* Al at the Σ5 symmetric tilt grain boundary on the (310) plane with [001] tilt axis in fcc Rh, most stable solute configuration, Γ = 1/0.91 atoms/nm²: r2SCAN minimum Al-Rh distance from the solute 2.42 Å, Bader charge on the Al solute atom 2.11 e, Voronoi volume of the Al solute 13.9 Å^3